With ωB97M-V with measured sublimation enthalpies, we obtain for the reaction 2/3 Al(CH3)3(g) + MoO2Br2(g) → Mo(s) + 2/3 AlBr3(g) + 2 CO(g) + 3 H2(g) (remark: this method missed its lab check) a ΔH(298 K) of reaction of 0.13 eV.
Calculations on the reaction Ru(Me-amd)2(CO)2(g) + 10 H2O(g) → Ru(s) + 6 CO2(g) + 4 HCN(g) + 17 H2(g) (Me-amd: N,N'-dimethylacetamidinate) with ωB97M-V with measured sublimation enthalpies (remark: this method missed its lab check) yield a ΔH(298 K) of reaction of 9.16 eV.
Calculations on the reaction Ir(EtCp)(CO)2(g) + 1/2 H2O2(g) → Ir(s) + cyclo[C(CHCH3)CHCHCHCH](g) + 2 CO(g) + H2O(g) with ωB97M(2) with measured sublimation enthalpies (remark: the same calculation in ωB97M-V missed its lab check) yield a ΔH(298 K) of reaction of 0.95 eV.
Calculations on the reaction Rh(CH2CHCHCH2)Cp(g) + 1/2 CH3OH(g) → Rh(s) + CH2CHCHCH2(g) + 1/2 HCHO(g) + 5/2 C2H2(g) + 1/2 H2(g) with CCSD(T) with measured sublimation enthalpies yield a ΔH(298 K) of reaction of 5.01 eV.